1. reaction Ru(hfac)2(CO)2(g) + 6 (CH3)2NNH2(g) → Ru(s) + 6 CH3NCH2(g) + 6 HCN(g) + 6 CO(g) + H2(g) + 12 HF(g), hfac: hexafluoroacetylacetonate: RPBE//rev-vdW-DF2 (remark: this method missed its lab check, putting depositions too far uphill) E_elec(products) − E_elec(reactants) 5.22 eV, Gibbs free energy of reaction at 200 °C and 1 bar partial pressure of each gas -15.17 eV, Gibbs free energy of reaction at 300 °C and 1 bar partial pressure of each gas -18.94 eV, Gibbs free energy of reaction at 400 °C and 1 bar partial pressure of each gas -22.73 eV
2. SiOₓ glass (x = 1.75, simulated as Si40O70), one triplet O2 molecule, at one cell's bottleneck, in a ring of 8 Si and 8 O atoms, centred 2.3 Å from the nearest atom of the undisturbed glass, closest contact O to O 2.65 Å: r2SCAN+rVV10 (remark: not checked against measurements; the glass is a bond-switching model; the search can miss sites where the gas takes an electron or reacts) activation energy of permeability (peak of the lowest-barrier path across the glass, gas-phase reference) 0.08 eV, migration barrier from the lowest-energy site to the highest saddle point on the most favorable path through the glass 0.39 eV, zero-point energy correction to the permeation barrier 0.04 eV
3. monoclinic hafnia, Ba(Hf)–Li(i) pair, charge 0, spin 1/2, about C1 symmetry, nucleus: Hf with 7 O at 2.02 to 2.22 Å, 2.17 Å from the atom with the most spin: r2SCAN on HSE06 geometries (remark: this charge is never the stable one; the isotropic part lacks core polarization) A_iso(¹⁷⁷Hf) -11.3 MHz, ¹⁷⁷Hf anisotropic hyperfine parameter b (A∥ = a + 2b) -0.59 MHz
4. gas-phase dissociative electron attachment e⁻ + Co(C2Me2)(CO)2(NO) → Co(C2Me2)(CO)(NO)⁻ + CO, C2Me2: 2-butyne: ωB97M-V//ωB97X-D3(BJ) (remark: not checked against measurements; the double hybrid and the other functionals disagree; spin-contaminated) 0 K thermochemical threshold energy -0.07 eV
5. HfC [Fm-3m], dissolved Al, rich limits set by the pure elements or spontaneous vacancies, ignoring other compounds: r2SCAN (remark: this method missed its lab check; this route is in doubt) activation energy for Hf-vacancy-mediated diffusion at equilibrium under Hf-rich conditions, referenced to the most stable site 12.02 eV, C-rich equilibrium activation enthalpy of diffusion via V_Hf, with its most stable site as the zero of energy 10.58 eV
6. diamond cubic Si [Fd-3m], interstitial C, net spin 0 μB at charge 0 and 1 μB at charge -1: r2SCAN (remark: this method missed its lab check) acceptor ionization energy (0/-) 0.71 eV, transition level ε(0/-) measured down from the CBM 0.06 eV; vs experimental value: Si (Fd-3m): defect level above the valence band = 1 eV (for C, acceptor (0/-), interstitial), defect level below the conduction band = 0.1 eV (for C, interstitial, acceptor, (0/-))
7. a-Al2O3 functionalized with OH at 7.2 groups/nm², C atom (bonded to O and 2 C; one of 2 alike) of intact adsorbed 2,2,6,6-tetramethyl-3,5-heptanedione (enol), at a coverage of 0.45/nm²: r2SCAN ΔSCF on r2SCAN+rVV10 geometries (remark: not checked against measurements; one small patch, and a learned potential made the glass; the surface is metastable, as it has a lower form; less sure, as electrons probably drifted into a level that the hole pulls down) core-level C 1s binding-energy shift (relative to C bonded to O and 2 C in gaseous Hthd, a mean over 2 such atoms) 0.38 eV, final-state (screening) part of the C 1s shift (relative to C bonded to O and 2 C in gaseous Hthd, a mean over 2 such atoms) -0.89 eV
8. dissociation of adsorbed Ir(hfac)(CO)2 into adsorbed Ir(hfac)(CO) and adsorbed CO on Ir(111) carrying 15.5 preadsorbed Zn atoms per nm², 1.61 nm² cell, hfac: hexafluoroacetylacetonate: harmonic transition-state theory on rev-vdW-DF2 (remark: this method missed its lab check on clean surfaces' barriers; may be too fast, as any rise to the separated fragments isn't counted) log10 of the forward rate coefficient in s⁻¹ at 200 °C -0.5, log10 of the forward rate coefficient in s⁻¹ at 300 °C 1.9, log10 of the forward rate coefficient in s⁻¹ at 400 °C 3.5, log10 of the reaction probability per gas-surface collision at 300 °C -7.0
9. isolated Mn adatom on V(110): PBEsol (remark: functionals disagree on its spin) shortest distance to an V atom at the most stable adsorption site 2.30 angstrom, height above the topmost atom of the clean surface at the most stable adsorption site 1.72 angstrom, Bader charge at the lowest-energy site -0.30 e, magnitude of the adatom's Hirshfeld magnetic moment (spin only) at the lowest-energy site 3.02 μ_B
10. zirconium orthosilicate [I4_1/amd, no. 141], Cu(Si) center: DD-RSH-CAM (remark: less sure for a partly filled d or f shell; this method missed its lab check) transition level ε(2-/3-) measured from the VBM 7.28 eV, transition level ε(2-/3-) measured down from the CBM 0.72 eV
11. glassy Zn2SiO4, reaction Zn-O + H2 → Zn-H + H-O of one molecule with one Zn-O bond, for one 1.94 Å Zn–O linkage taken as typical, its attacked Zn having 4 bonds to O and its outgoing O having 1 to Si and 2 to Zn, at 101° and 134° to the linkage: PBE0-D3(BJ) on r2SCAN+rVV10 geometries (remark: a learned potential made the glass; reducing the cations instead may be far more favourable) calculated Γ-point band gap of the cell at the transition state 4.74 eV, calculated cell bandgap at the Γ point after the reaction 4.69 eV
12. amorphous Ga-Zn-O with Ga:Zn = 1:5, Zn atom (with a share of the trapped electrons; neighbours O at 1.99, 2.05 and 2.17 Å; nearest metal Zn at 2.42 Å; 4.03 Å from the defect) at interstitial H (charge -1; as a hydroxyl; nearest metals Zn at 2.5 Å, Zn at 2.5 Å, Zn at 3.3 Å, Zn at 3.4 Å and Zn at 3.6 Å): r2SCAN (remark: a learned potential made the glass; it may ionize in a larger cell; metals trap two of the electrons, and in HSE06 such forms are almost never as stable as charge +1) increase in s-electron count within the atomic sphere relative to the same atom without the defect 0.10